We ran HSE06 on Rh substituting for Ru in RuO2 (Pa-3) (1 in 8) and found that its DOS within ~0.4 eV of EF is 0.236 states/eV per atom.
We ran r2SCAN+D3(BJ) on the point defect V_{S}^{×} (site 6 of 6) in HfZrPtS6 (P3m1) (36-atom supercell) (remark: doubtful: the moment doesn't fit the electron count, so bands are partly filled on this k-mesh) and found that its total magnetic moment per cell is 1.875 μB and its largest local spin magnetic moment μ_spin is 0.238 μB.
We ran r2SCAN on the (10-10) surface of Cu4Zn3Al2 (P-3m1) (d_slab = 7.2 Å) (remark: doubtful: the cells may differ in a second way, such as a distortion that only some of them made, so their differences needn't come from the stated change) and found that its work function Φ is 4.42 eV.
We ran OFR2 on NbMnRuIr (F-43m) and found that its calculated energy band gap is 0.00 eV.